- Co(CH2CHCH2)(CO)3 adsorbed on Si-terminated CoSi2(111) precovered with 6.1 I per nm², A = 1.49 nm²: r²SCAN+rVV10//rev-vdW-DF2 (remark: the same calculation in rev-vdW-DF2 missed its lab check on clean surfaces; the search may have missed a lower arrangement of the layer) adsorption energy (negative if bound) -0.51 eV, change in adsorption energy from the clean surface (positive if weaker) 0.11 eV
- Si3H8 adsorbed on Si-terminated tetragonal WSi2(112) precovered with 9.6 CO per nm², 1.24 nm² cell: rev-vdW-DF2 (remark: this method missed its lab check on clean surfaces; the surface itself rearranges; the layer rearranges into a lower form than its reference; the layer has a lower arrangement that the search missed; the search may have missed a lower arrangement of the layer; may include a further rebuilding of the surface; the layer is metastable) adsorption energy (negative if bound) -0.40 eV, change in adsorption energy from the clean surface (positive if weaker) 0.15 eV